First-principles data

Crystal, Space group, System, Method, Remark, Result, measured
D022 TaAl3, I4/mmm, "(100) surface, 3.9 Å film", PBE, -, mean distance to the nearest neighbour 2.684 Å; distance between the film's outermost nuclei 1.904 Å; shortest distance between two atoms 2.656 Å, -
9R-ZnS, R3m, "(11-20) surface, 3.7 Å film", PBE, -, ionization potential 6.38 eV, ZnS (phase not stated): ionisation energy = 7.5 eV
C1 Ge1 Si2, P3m1, "(11-20) surface plane, film thickness 6.8 Å", SevenNet-0 (machine-learned potential), -, surface energy 0.58 J/m², -
Al4 As3 P1, R3m, "Ge_{P} center, 1 out of 4", PBEsol, -, calculated widest gap near the Fermi level 1.042 eV; calculated gap between filled and empty levels 0.000 eV, -
RhAl3, Pm-3m, "neutral Rh vacancy, 32-atom cell", PBEsol, -, density of states within about 0.4 eV of the Fermi level 0.332 states/eV per atom, -
wurtzite SiGe, P63mc, "(10-10) surface, 10.3 Å film, hydrogen-capped", PBE, -, electron affinity 3.59 eV, -
Cd1 Na2 O4 Si1, C2221, "He_{i}^0 center, 32 atoms per supercell, pure elements as reference", MACE-MPA-0 (machine-learned potential), -, formation energy 0.26 eV, -
wurtzite boron monophosphide, P63mc, "(10-10) surface plane, film thickness 13.8 Å", LDA, -, ionization potential 5.16 eV, -
C1 Ge4 Si6 Sn1, Cm, -, r2SCAN, doubtful: it includes the strain energy of another functional's geometry, energy of mixing from Si6CSn5 and Si6CGe5 in the Cm structure 9.500 meV/atom, -
N3 Nb2 Ta1, Cm, "Mo_{Nb} center (site 1 of 4), 1 out of 12", SevenNet-0+D3(BJ) (machine-learned potential), -, substitution energy 1.57 eV, -
In5PAs4, R3m, "(11-20) surface, 8.7 Å film", PBE, -, surface energy 0.45 J/m², -
manganese(II) metavanadate (MnV2O6), C2/m, "v_{O}^0 center (site 3 of 3), 27 atoms per supercell, pure elements as reference", LDA, doubtful: it includes the strain energy of another functional's geometry, formation energy 4.52 eV, -
rutile-type cobaltous fluoride, -, "Al_{Co} center, -1.6% (001) epitaxial strain, dopant fraction 1/8", HSE06, -, calculated gap between filled and empty levels 0.484 eV; net spin moment of the cell 20 μB; largest spin moment on one atom 2.647 μB, -
Al1 Ga2 In3 N6, P3m1, "Cd_{In} center (site 3 of 3), 1 out of 9", PBEsol, -, calculated widest gap near the Fermi level 0.306 eV; calculated gap between filled and empty levels 0.000 eV, -
Ga1 In3 Se3 Te1, P3m1, "As_{Se} center (site 1 of 3), 1 out of 12", PBE+D3(BJ), doubtful, substitution energy 1.14 eV, -
Na4H3F, P4/mmm, "(110) surface, 11.8 Å film", PBEsol+D3(BJ), -, ionization potential 4.26 eV, -
Al4 Ga2 In1 O12 Y1, R3, -, LDA, -, calculated band gap 2.72 eV, -
Bi1 Sb3 Se1 Te5, Cm, "(0 1 0) surface plane, film thickness 6.4 Å", PBE, -, mean distance to the nearest neighbour 2.841 Å; distance between the film's outermost nuclei 5.680 Å; shortest distance between two atoms 2.593 Å, -
C2 Ge1 Si4 Sn1, Pm, -, PET-MAD-S 1.6 (machine-learned potential), -, formation energy 0.35 eV per atom, -
tantalum digermanide (TaGe2), -, "(0001) film, thickness ~9 Å, As replacing the outermost Ge atoms", PBEsol, -, work function 4.48 eV, -
elemental chromium (Cr), Im-3m, "(1 1 1) surface plane, film thickness 7.3 Å", WC, -, work function 4.28 eV, Cr (Im-3m): work function = 4.5 eV (in vacuum)
Pd2Si, P31m, "neutral Si-on-Pd antisite (4-fold site), 27-atom cell", LDA, -, mean outward shift of the defect site's first shell of neighbours 0.131 Å; largest shift of a host atom 0.229 Å, -
Ga2TeS, -, sheet, HSE06, doubtful, electron affinity 3.50 eV, -
Co2 Fe3 Ni1, Cmmm, "(1 0 0) surface plane, film thickness 7.6 Å", PBE, -, work function 4.43 eV, -
Re1 S1 Te1, F-43m, "(0 0 1) surface plane, film thickness 10.0 Å", PBEsol, -, surface energy 0.65 J/m², -
tetragonal zirconium(IV) oxide, -, "V_{Zr}^0 center, 24-atom supercell, O-rich conditions", MACE-MPA-0+D3(BJ) (machine-learned potential), -, formation energy 5.17 eV, -
Ca1 F4 Zn1, I41/a, "(0 0 1) surface plane, film thickness 8.4 Å", LDA, -, electron affinity 3.92 eV, -
zirconium diphosphide (ZrP2), Pnma, "substitutional vanadium impurity at the Zr site, 1 out of 8", PBE, -, lattice constant a 6.453 Å; lattice constant b 3.492 Å; lattice constant c 8.706 Å; mean distance from the doped site to its 9 nearest neighbours 2.618 Å; change in volume per atom -2.698 %, -
rock-salt rubidium fluoride, Fm-3m, "(0 0 1) surface plane, film thickness 17.2 Å", PBE, -, electron affinity 0.81 eV, -
Cd2 Mg1 S3, P3m1, "(11-20) surface plane, film thickness 4.1 Å", HSE06@PBE, -, electron affinity 3.40 eV, -
AuPb4, Ccce, -, PBE+D3(BJ), -, volume 29.0 Å³ per atom, -
Ge1 Si1 Ti1, F222, "(1 1 0) surface plane, film thickness 6.4 Å", PBE, -, mean distance to the nearest neighbour 2.474 Å; distance between the film's outermost nuclei 6.006 Å; shortest distance between two atoms 2.424 Å, -